First-principles data

Calculations on a surface W atom (bonded to 10 W, and to Cl of the adsorbate; level with the adsorbate-free surface's top heavy atom; one of 4 alike) beside reacted AlCl3 (split into AlCl (on W) and 2 × Cl (on W)) on bare W(110) (coverage 0.88 per nm²) with r2SCAN+rVV10 (remark: other products may be lower) yield a shortest W–W bond length of 2.65 Å, a d_max(W–W) of 3.16 Å and a surface–adsorbate W–Cl bond length of 2.52 Å.